Computed values

| Crystal | Space group | Method | Remark | Result |
|---|---|---|---|---|
| TiPt2Cu | I4/mmm | r2SCAN | - | lattice parameter a 3.926 Å; lattice parameter c 7.407 Å; mass per unit volume 14.59 g cm⁻³; mean nearest-neighbour distance 2.699 Å; shortest interatomic distance 2.699 Å |
| Zr4AlC2Sb | P-6m2 | SOGGA | doubtful: it includes the strain energy of another functional's geometry | E_form -0.79 eV atom⁻¹ |